Calculated properties

[r²SCAN] LiNiS3U [P21/m]: Ni 3d partial density of states at the Fermi level per eV per Ni atom = 0.65, U 6d partial density of states at the Fermi level per eV per U atom = 0.040, U 5f partial density of states at the Fermi level per eV per U atom = 0.63, S 3p partial density of states at the Fermi level per eV per S atom = 0.085
[r²SCAN] Mn3Ni2 [P4/mmm]: position of the reflectivity dip = 420 nm, dip reflectance = 39 %
[r²SCAN] Ca2Ga4PdRh3 [P-4m2]: enthalpy of formation = -0.8 eV per atom
[r2SCAN+rVV10] C6H17Cl2N3O5Pt [P-1]: electron density-of-states effective mass = 15 m0, effective density of states for electrons at room temperature = 1.4e+21 cm⁻³, splitting between the lowest and second-lowest conduction bands = 0.00 eV, m_h = 16 m0, effective hole mass for density of states calculations = 9.1 m0, valence-band effective DOS at room temperature = 6.9e+20 cm⁻³